[a photodiode's simulation (drift-diffusion, with HSE06's gap and AMSET on r²SCAN's bands)] Ra₃Sc₂O₅I₂ (I4/mmm): photodiode bandwidth = 1.56 GHz, bandwidth-efficiency product = 1.56 GHz, saturation current density = 188.3 A/cm², quantum efficiency at 193 nm = 100 %
[linear response in r²SCAN] BaPdCd2 (Cmcm): electron-phonon coupling λ = 0.40